Calculated properties

| Compound | Symmetry | Case | Method | Remark | Result |
|---|---|---|---|---|---|
| GaScB2N4 | Cmmm | - | AM05 | doubtful: it includes the strain energy of another functional's geometry | formation enthalpy 0.31 eV atom⁻¹ |
| Al2CuPSe2 | I-4m2 | - | r²SCAN | - | ρ 3.994 g/cc; average nearest-neighbor distance 2.389 angstrom; unit-cell edge length a 3.899 angstrom; cell parameter along the c axis 16.77 angstrom; average nearest-neighbor distance at the 4-coordinate Al site 2.395 angstrom |
| Cd2Zn2SSe2Te | Cm | - | GGA-PBEsol | - | CBM effective mass 0.08 m₀ |
| Mo2Zr2CN | P2/m | - | HSE | - | formation enthalpy -0.67 eV atom⁻¹ |
| Al3ScN4 | P3m1 | under biaxial strain of -3% in the (0001) plane, other dimensions fixed | r²SCAN | - | calculated minimum direct energy gap 3.305 eV |
| Ni5CoSc2B4 | Cmmm | - | MACE-MPA-0 (machine-learned potential) | doubtful: the cell and its end members may not have kept one structure | enthalpy of mixing ΔH_mix from the P6/mmm end members ScCo3B2 and ScNi3B2 -7.407 meV per atom |
| TiZrPt2S4Se4 | C2/m | constrained to the Hf2ZrTiS4Se4 lattice | rVV10 | - | lowest zone-center optical phonon frequency (negative if imaginary) -131.7 cm⁻¹ |
| NaSbTe2 | R-3m | - | r²SCAN | - | formation enthalpy -0.54 eV atom⁻¹ |
| Cu2Ag2CaSrSi4 | C222 | - | RPA@r2SCAN | - | enthalpy of mixing ΔH_mix from the I-4m2 end members SrAgCuSi2 and CaAgCuSi2 2.255 meV per atom |
| Al3P2As | Imm2 | - | PBEsol+D3(BJ) | doubtful | CBM effective mass 0.31 m₀ |
| MgNbPt2 | Cmmm | - | DFT-LDA | - | density of states within about 0.4 eV of the Fermi energy 0.405 states/eV per atom |
| AgRb5SOTe | P4mm | - | GGA-PBEsol | - | CBM effective mass 0.37 m₀ |
| MgCdZnSe3 | R3m | on the lattice of MgCdZnS3 | GW (G0W0 from r2SCAN) | - | calculated energy band gap 2.86 eV |
| ThCr2Si2-type Co2SrSi2 | - | - | r²SCAN | - | bulk resistivity at room temperature 15.4 μΩ cm |
| ZnS | P3m1 | biaxial ε∥ = -0.5%, (10-10) plane | PET-OMAD-S+D3(BJ) (machine-learned potential) | - | lowest zone-center optical phonon frequency (negative if imaginary) 32.47 cm⁻¹ |
| W5Ti | P-3m1 | - | PBEsol+DMFT | - | maximum dynamically screened moment of a d shell in the paramagnetic state 0.033 Bohr magnetons; maximum equal-time d-shell moment 1.583 Bohr magnetons; quasiparticle mass enhancement 1.024 |
| Ge2Sn4SiC | Amm2 | -1.6% [100] uniaxial strain | r²SCAN | without LO-TO splitting | highest Γ-point phonon frequency 488 cm⁻¹ |
| hR24-WB3 | - | - | r²SCAN | - | density of states within about 0.2 eV of the Fermi energy 0.098 states/eV per atom; Voigt–Reuss–Hill shear modulus 251.9 GPa; Young's modulus E in the Hill approximation 590.5 GPa; C11 665.5 GPa; C12 102.9 GPa; C13 175.2 GPa |
| Mo3V | Fm-3m | - | r²SCAN | - | density of states within about 0.2 eV of the Fermi energy 0.512 states/eV per atom; average band velocity magnitude at EF 6.643 10⁵ m/s; Drude ħω_p (rms average over x, y and z) 7.526 eV; directionally averaged resistivity–mean free path product 7.331 10⁻¹⁶ Ω m² |
| AuIr2ScB2 | Cmmm | - | GGA-PBEsol | - | mean atomic volume 13.4 Å^3/atom |
| Mg4PdIn | I422 | - | r²SCAN | - | lowest zone-center optical phonon frequency (negative if imaginary) 91.72 cm⁻¹ |
| Cd2OSe | P3m1 | at 1 GPa | r2SCANh | - | mean atomic volume 21.6 Å^3/atom |
| PdCu2Sn2 | P-6m2 | - | r2SCAN+rVV10 | - | formation enthalpy -0.10 eV atom⁻¹ |
| GaTlF6 | R-3 | - | GGA-PBEsol | doubtful | ρ 5.896 g/cc |